DFT results

At the RPBE//rev-vdW-DF2 level, the reaction Ru(CH2CHCH2)2(cod)* → Ru(CH2CHCH2)(CH2CHCH)(cod)* + H* on Ru(0001) precovered with 7.5 CO per nm² (1.59 nm² cell, cod: 1,5-cyclooctadiene) (remark: any barrier to entering the layer is left out) shows an energy of the transition state relative to the gas-phase reactant of 2.44 eV.

According to rev-vdW-DF2, the reaction Mo(C6H6)(CO)3* → Mo(C6H6)(CO)2* + CO* on Mo(110) precovered with 9.1 NH per nm² (1.75 nm² cell) (remark: this method missed its lab check on clean surfaces' barriers; the barrier may be too high, as the path starts above the reactants' lowest state; counts from the reactant's rearranged layer; the top may be too high, as its layer is in a higher form than the reactant's) has an energy of the transition state relative to the gas-phase reactant of -2.59 eV and an energy of the transition state less that on the clean surface, both relative to the gas of 2.25 eV.

At the rev-vdW-DF2 level, the reaction Ir(acac)3* → Ir(acac)2* + acac* on Ir(211) precovered with 1.1 acac per nm² (1.82 nm² cell, acac: acetylacetonate) (remark: this method missed its lab check on clean surfaces' barriers; any barrier to entering the layer is left out; DFT didn't follow the whole path) shows an energy of the transition state relative to the gas-phase reactant of -1.42 eV.

At the rev-vdW-DF2 level, the reaction SiH2I2* → SiHI2* + H* on Si-terminated tetragonal WSi2(112) precovered with 14.5 F per nm² (1.24 nm² cell) (remark: this method missed its lab check on clean surfaces' barriers; the layer has a lower arrangement that the search missed; the surface itself rearranges; counts from the reactant's rearranged layer; may include a further rebuilding of the surface; only an estimate, as no saddle converged) shows an energy of the transition state relative to the gas-phase reactant of 1.09 eV and an energy of the transition state less that on the clean surface, both relative to the gas of 1.53 eV.

According to r²SCAN+rVV10//rev-vdW-DF2, F loss from TaF5* to give TaF4* and F* on the Si-terminated (10-12) facet of TaSi2 already carrying 7.9 Cl adatoms per nm² (slab cell with a surface area of 1.53 nm²) (remark: the same calculation in rev-vdW-DF2 missed its lab check on clean surfaces' barriers; the surface itself rearranges; counts from the reactant's rearranged layer; the top may be too high, as its layer is in a higher form than the reactant's; may include a further rebuilding of the surface) has an energy of the transition state relative to the gas-phase reactant of 1.21 eV.

According to RPBE//rev-vdW-DF2, the reaction HI* → H* + I* on Rh(111) precovered with 1.9 (Cp) per nm² (1.57 nm² cell) (remark: any barrier to entering the layer is left out; the saddle is mainly another motion than the bond's breaking) has an energy of the transition state relative to the gas-phase reactant of 0.19 eV.

According to rev-vdW-DF2, the dissociation of adsorbed SiH2Cl2 into adsorbed SiH2Cl and Cl on the Si-terminated C54-TiSi2(111) surface precovered with 3.7 N(CH3)2/nm² (slab cell with a surface area of 1.36 nm²) (remark: this method missed its lab check on clean surfaces' barriers; the layer rearranges into a higher form than its reference, and a lower one may exist; any barrier to entering the layer is left out) has an energy of the transition state relative to the gas-phase reactant of 0.64 eV.